First-principles data

Calculations on CoAs2O6 (P-31m) with SevenNet-l3i5 (machine-learned potential) yield a volume of 10 Å³ per atom.